Within ωB97X-D3(BJ), an intermediate of the gas-phase oxidative addition RhCl(PF3) + GeH4 → RhH(GeH3)Cl(PF3) (triplet, with both the old and the new bonds) is found to have an entropy relative to the separated reactants at 298 K and 1 bar of -133.9 J/(mol K), an additional inter-reactant Rh–H bond distance of 1.93 Å, a Mayer bond order of the additional Rh–H bond between the two reactants of 0.29, a Hirshfeld group charge Q of the atoms originating from the first reactant of -0.16 e and a spin density summed over the first reactant's atoms of 1.77.
Within ωB97X-D3(BJ) (ωB97X-V for some structures), the product complex for the gas-phase ligand-exchange reaction WOF₄ + Ga(CH₃)₃ → WO(CH₃)F₃ + Ga(CH₃)₂F (in the singlet electronic state) is found to have an entropy relative to the separated reactants at 298 K and 1 bar of -166.4 J/(mol K).
the reactant complex of the gas-phase ligand exchange Ti(N(CH3)2)2Cl2 + Al(CH3)3 → Ti(N(CH3)2)(CH3)Cl2 + Al(N(CH3)2)(CH3)2 (in the singlet electronic state) was studied in ωB97X-D3(BJ), where its entropy relative to the separated reactants at 298 K and 1 bar equals -222.3 J/(mol K), its additional inter-reactant Ti–Al bond distance equals 2.86 Å, its Mayer bond order of the additional Ti–Al bond between the two reactants equals 0.14 and its Hirshfeld group charge Q of the atoms originating from the first reactant equals 0.11 e.
Within ωB97X-D3(BJ), the product complex of the gas-phase ligand exchange Co(tmeda)Cl2 + Zn(C2H5)2 → Co(tmeda)(C2H5)Cl + Zn(C2H5)Cl (quartet; tmeda: tetramethylethylenediamine) is found to have an entropy relative to the separated reactants at 298 K and 1 bar of -189.0 J/(mol K), an additional inter-reactant Cl–Zn bond distance of 2.44 Å, a Mayer bond order of the additional Cl–Zn bond between the two reactants of 0.41, a Hirshfeld group charge Q of the atoms originating from the first reactant of 0.08 e and a spin density summed over the first reactant's atoms of 2.84.
Within ωB97X-D3(BJ), the initial complex formed between Ru(PF₃)₄ and HCl in the gas phase before the oxidative-addition step that yields RuHCl(PF₃)₄ (in the singlet electronic state) is found to have an entropy relative to the separated reactants at 298 K and 1 bar of -133.9 J/(mol K) and a Hirshfeld group charge Q of the atoms originating from the first reactant of -0.20 e.
the reactant complex of the gas-phase abstraction Ga(C2H5)3 + Cl → Ga(C2H4)(C2H5)2 + HCl (doublet) was studied in ωB97X-D3(BJ), where its entropy relative to the separated reactants at 298 K and 1 bar equals -109.8 J/(mol K), its additional inter-reactant Ga–Cl bond distance equals 2.20 Å, its Mayer bond order of the additional Ga–Cl bond between the two reactants equals 0.98, its Hirshfeld group charge Q of the atoms originating from the first reactant equals 0.29 e and its spin density summed over the first reactant's atoms equals 0.97.
the product complex for the gas-phase ligand-exchange reaction GaH(C₂H₅)₂ + AlH₃ → GaH₂(C₂H₅) + AlH₂(C₂H₅) (in the singlet electronic state) was studied in ωB97X-D3(BJ), where its entropy relative to the separated reactants at 298 K and 1 bar equals -161.2 J/(mol K), its additional inter-reactant Ga–Al bond distance equals 2.59 Å, its Mayer bond order of the additional Ga–Al bond between the two reactants equals 0.35, its additional inter-reactant Ga–H bond distance equals 1.75 Å, its Mayer bond order of the additional Ga–H bond between the two reactants equals 0.45 and its Hirshfeld group charge Q of the atoms originating from the first reactant equals -0.04 e.